DFT results

Ir(001) bonded to baddeleyite-type HfO2(111) by r2SCAN+rVV10 (remark: this method failed a lab check: a work of adhesion's change between two substrates) -> work of separation 1.60 J/m^2, work of adhesion (limited to the metal's work of cohesion) 1.60 J/m^2, wetting angle 123 °